clean TiN(100), surface Ti atom (bonded to H and 5 N, and to Si of the adsorbate; 0.1 Å below the adsorbate-free surface's top heavy atom) beside intact adsorbed SiH3, surface coverage 0.86 nm⁻² by RPBE ΔSCF on r2SCAN+rVV10 geometries (remark: its lab check passed, but had no case like this) -> Ti 2p3/2 binding energy shift relative to the substrate peak 0.11 eV